Calculated properties

We ran r²SCAN on PbN3I in P21/m (remark: doubtful) and found that its hole mass (harmonic mean over directions) is 0.689 m_e.

We ran HSE on CaCuO2 in Cmmm and found that its formation energy is -1.66 eV per atom.